DFT results

r²SCAN on HSE06 geometries run on aluminium nitride (AlN), nearest-neighbor V_Al–Si_Al pair, charge +1, spin 3/2, about C1 symmetry, nucleus: Al with 4 N at 1.87 to 1.92 Å, 5.05 Å from the atom with the most spin (remark: the ground state is unsure; the isotropic part lacks core polarization) finished: isotropic hyperfine parameter a for ²⁷Al = -10.4 MHz, axial part b of the aluminum-27 hyperfine interaction (A∥ = A_iso + 2b) = 0.32 MHz
HSE06 run on sapphire (aluminum(III) oxide), nearest-neighbor Cl_O–C_Al pair, charge +1, spin 1/2, about C1 symmetry, nucleus: Al with 6 O at 1.81 to 2.04 Å, 3.03 Å from the atom with the most spin (remark: the isotropic part lacks core polarization) finished: isotropic hyperfine parameter a for ²⁷Al = 18.7 MHz, axial part b of the aluminum-27 hyperfine interaction (A∥ = A_iso + 2b) = 1.76 MHz